Calculated properties

At the DFT-PBE level, a sheet of InBiSb4Se6Te3 (+4.8% biaxial strain in its plane) (remark: doubtful) shows an ionization potential (IP) of 5.39 eV.